alpha-Al2O3 in R-3c, Ca on Al's site next to Si on Al's site, charge +1, spin 1/2, about C1 symmetry, nucleus: O with 3 Al at 1.86 to 1.94 Å, 1 O at 2.12 Å and 1 Ca at 2.13 Å, 2.12 Å from the atom with the most spin by HSE06 -> principal ¹⁷O hyperfine value (smallest in size) 0.23 MHz, principal ¹⁷O hyperfine value (middle in size) -0.34 MHz, principal ¹⁷O hyperfine value (largest in size) -213 MHz, core-polarization part of the isotropic ¹⁷O hyperfine coupling 59.1 MHz
monoclinic zirconium(IV) oxide, silver substitutional on zirconium (AgZr), charge 0, spin 1/2, about C1 symmetry, nucleus: O with 2 Zr at 2.08 to 2.12 Å and 1 O at 2.36 Å, with the most spin by HSE06 (remark: a lower, rearranged state exists) -> principal ¹⁷O hyperfine value (smallest in size) 73.4 MHz, principal ¹⁷O hyperfine value (middle in size) 75.6 MHz, principal ¹⁷O hyperfine value (largest in size) -282 MHz, core-polarization part of the isotropic ¹⁷O hyperfine coupling 102 MHz
HfSiO4 in I41/amd, N on O's site next to Si on Hf's site, charge -2, spin 1/2, about C1 symmetry, nucleus: O with 2 Si at 1.64 to 1.77 Å and 1 Hf at 2.31 Å, 1.77 Å from the atom with the most spin by HSE06 -> principal ¹⁷O hyperfine value (smallest in size) -77.2 MHz, principal ¹⁷O hyperfine value (middle in size) -77.2 MHz, principal ¹⁷O hyperfine value (largest in size) -99.4 MHz, core-polarization part of the isotropic ¹⁷O hyperfine coupling 4.44 MHz